* manganese scandium oxide (MnSc2O4) [Fd-3m]: r2SCAN density ρ 4.04 g/cm³, formation energy ΔEcp relative to the most competing phases 13 meV atom⁻¹, cohesive energy of the solid 6.52 eV per atom
* scandium thallium phosphide (Sc2TlP) [R-3m]: HSE06 density ρ 6.15 g/cm³, formation energy ΔEcp relative to the most competing phases -16 meV atom⁻¹
* inverse trirutile Mn2TeO6 [P21/c]: r2SCAN density ρ 5.74 g/cm³, formation energy ΔEcp relative to the most competing phases 53 meV atom⁻¹, cohesive energy of the solid 4.51 eV per atom; vs expt.: Mn2TeO6 (trirutile, P42/mnm): density 5.69 g/cm³ (powder, 293 K, pycnometry)
* In5S5Cl [P21/m]: r2SCAN density ρ 4.76 g/cm³, formation energy ΔEcp relative to the most competing phases 7 meV atom⁻¹, cohesive energy of the solid 3.35 eV per atom
* LiNiSbO4 [Imma]: r2SCAN+U density ρ 5.33 g/cm³, formation energy ΔEcp relative to the most competing phases 6 meV atom⁻¹
* intermetallic LaAl4 [I4/mmm]: r2SCAN density ρ 3.86 g/cm³, formation energy ΔEcp relative to the most competing phases 5 meV atom⁻¹, cohesive energy of the solid 4.04 eV per atom, density of states at the Fermi energy 0.50 per eV per atom; vs expt.: density 4.08 g/cm³ (tetragonal, X-ray density)
* scandium molybdenum nitride (Sc5MoN6) [P-1]: r2SCAN density ρ 5.07 g/cm³, formation energy ΔEcp relative to the most competing phases 2 meV atom⁻¹, cohesive energy of the solid 6.45 eV per atom, density of states at the Fermi energy 0.08 per eV per atom
* NiV2O4(SO3)2 [P-1]: r2SCAN+U density ρ 3.64 g/cm³, formation energy ΔEcp relative to the most competing phases 154 meV atom⁻¹